Computed values

At the mBEEF level, FeBr₃ (ferric bromide) (R3̄) shows a net magnetization of 0.00 μB/atom.